Simulation summary

Formula  Space group  System  Functional  Result  expt.
WInO4  #2  -  r²SCAN+rVV10  crystallographic density D_x 8.49 g/cc; formation energy with respect to competing phases 34 meV per atom; cohesive energy of the solid 5.83 eV per atom  -
Ir2La2Si  #15  -  DFT-LDA  crystallographic density D_x 11.14 g/cc; formation energy with respect to competing phases 23 meV per atom; total DOS at the Fermi energy 0.70 per eV per atom  -
RuTe8S7O32  #1  -  r2SCAN meta-GGA  crystallographic density D_x 4.17 g/cc; cohesive energy of the solid 3.86 eV per atom  -
Fe2B2O5  P-1  -  r²SCAN+U  crystallographic density D_x 3.88 g/cc; formation energy with respect to competing phases 8 meV per atom  -
Pt4CsGe4  #87  -  r2SCAN meta-GGA  crystallographic density D_x 10.78 g/cc; formation energy with respect to competing phases 26 meV per atom; cohesive energy of the solid 4.79 eV per atom; total DOS at the Fermi energy 0.15 per eV per atom  -
RbB6  #221  -  r2SCAN meta-GGA  crystallographic density D_x 3.22 g/cc; formation energy with respect to competing phases -9 meV per atom; cohesive energy of the solid 5.42 eV per atom; total DOS at the Fermi energy 0.19 per eV per atom  -
SmSI-type HfNCl  -  -  optB86b-vdW  crystallographic density D_x 7.41 g/cc; formation energy with respect to competing phases -147 meV per atom  -
Ni5Ge3  #15  -  r2SCAN meta-GGA  crystallographic density D_x 8.77 g/cc; formation energy with respect to competing phases -2 meV per atom; cohesive energy of the solid 4.62 eV per atom; total DOS at the Fermi energy 0.57 per eV per atom  -
Sc3BO6  #36  -  r2SCAN meta-GGA  crystallographic density D_x 3.98 g/cc; formation energy with respect to competing phases 56 meV per atom; cohesive energy of the solid 7.04 eV per atom  -
CaSbF5  #63  -  r²SCAN+rVV10  crystallographic density D_x 4.51 g/cc; formation energy with respect to competing phases 1 meV per atom; cohesive energy of the solid 4.62 eV per atom  -
Ta8La7CaO8N16  #1  -  HSE06 hybrid DFT  crystallographic density D_x 8.90 g/cc; formation energy with respect to competing phases 81 meV per atom  -
Ti5MoN6  C2/m  -  r2SCAN meta-GGA  crystallographic density D_x 6.07 g/cc; formation energy with respect to competing phases 33 meV per atom; cohesive energy of the solid 6.49 eV per atom; total DOS at the Fermi energy 0.44 per eV per atom  -
Ru5Ta3B2  #127  -  r²SCAN+rVV10  crystallographic density D_x 13.54 g/cc; formation energy with respect to competing phases -57 meV per atom; cohesive energy of the solid 7.69 eV per atom; total DOS at the Fermi energy 0.12 per eV per atom  -
Ga3Cu2Y  #12  -  r²SCAN+rVV10  crystallographic density D_x 7.19 g/cc; formation energy with respect to competing phases 36 meV per atom; cohesive energy of the solid 4.07 eV per atom; total DOS at the Fermi energy 0.26 per eV per atom  -
Zn2CuNi  #123  -  r2SCAN meta-GGA  crystallographic density D_x 8.73 g/cc; formation energy with respect to competing phases 9 meV per atom; cohesive energy of the solid 3.05 eV per atom; total DOS at the Fermi energy 0.40 per eV per atom  -
Mo2Zn3O9  #11  -  r2SCAN meta-GGA  crystallographic density D_x 4.31 g/cc; formation energy with respect to competing phases 10 meV per atom; cohesive energy of the solid 4.85 eV per atom  -
LiSiON  Pca21  -  r2SCAN meta-GGA  crystallographic density D_x 2.76 g/cc; formation energy with respect to competing phases -15 meV per atom; cohesive energy of the solid 5.51 eV per atom  -
InAg3Li  #166  -  r2SCAN meta-GGA  crystallographic density D_x 8.36 g/cc; formation energy with respect to competing phases 46 meV per atom; cohesive energy of the solid 2.65 eV per atom; total DOS at the Fermi energy 0.27 per eV per atom  -
Bi2CsBr7  #2  -  r²SCAN+rVV10  crystallographic density D_x 5.15 g/cc; formation energy with respect to competing phases 0 meV per atom; cohesive energy of the solid 2.72 eV per atom  -
Cs16BrF15  Fm-3m  -  r2SCAN meta-GGA  crystallographic density D_x 5.09 g/cc; formation energy with respect to competing phases 95 meV per atom; cohesive energy of the solid 3.49 eV per atom  -
In2Ca  #194  -  r2SCAN meta-GGA  crystallographic density D_x 5.52 g/cc; formation energy with respect to competing phases -119 meV per atom; cohesive energy of the solid 2.89 eV per atom; total DOS at the Fermi energy 0.12 per eV per atom  -
AlMoZr  #38  -  r2SCAN meta-GGA  crystallographic density D_x 6.63 g/cc; formation energy with respect to competing phases 22 meV per atom; cohesive energy of the solid 5.34 eV per atom; total DOS at the Fermi energy 0.85 per eV per atom  -
Bi3LiS5  #12  -  r²SCAN+rVV10  crystallographic density D_x 6.13 g/cc; formation energy with respect to competing phases -2 meV per atom; cohesive energy of the solid 3.38 eV per atom  -
SnGaLa  #63  treated as non-magnetic  r²SCAN+rVV10  crystallographic density D_x 7.03 g/cc; cohesive energy of the solid 4.12 eV per atom; total DOS at the Fermi energy 0.492 per eV per atom  -
Mn2Ge3O8  #12  -  r²SCAN+U  crystallographic density D_x 5.43 g/cc; formation energy with respect to competing phases 4 meV per atom  -
NbO  Pm-3m  no spin  r2SCAN meta-GGA  crystallographic density D_x 7.23 g/cc; cohesive energy of the solid 6.85 eV per atom; total DOS at the Fermi energy 0.346 per eV per atom  NbO (Pm-3m): cohesive energy 7.3 eV per atom (heat of atomization of crystalline solid); NbO (cubic, Pm-3m): density 7.3 g/cm³ (theoretical density)
Al20V2Er  #227  -  r2SCAN meta-GGA  crystallographic density D_x 3.62 g/cc; formation energy with respect to competing phases -10 meV per atom; total DOS at the Fermi energy 0.34 per eV per atom  -
NaGe3SbTe5  #8  -  r²SCAN+rVV10  crystallographic density D_x 5.80 g/cc; formation energy with respect to competing phases 34 meV per atom; cohesive energy of the solid 3.09 eV per atom  -
TiScP  #129  -  r2SCAN meta-GGA  crystallographic density D_x 4.12 g/cc; formation energy with respect to competing phases -40 meV per atom; cohesive energy of the solid 5.28 eV per atom; total DOS at the Fermi energy 0.65 per eV per atom  -
ZnHg2S3  #9  -  r²SCAN+rVV10  crystallographic density D_x 6.70 g/cc; formation energy with respect to competing phases 35 meV per atom; cohesive energy of the solid 2.52 eV per atom  -
Cs2SHI  #11  -  r²SCAN+rVV10  crystallographic density D_x 4.13 g/cc; formation energy with respect to competing phases 17 meV per atom; cohesive energy of the solid 2.97 eV per atom  -
Cu7Ni4Li  #99  -  r2SCAN meta-GGA  crystallographic density D_x 8.53 g/cc; formation energy with respect to competing phases 29 meV per atom; cohesive energy of the solid 3.94 eV per atom; total DOS at the Fermi energy 0.58 per eV per atom  -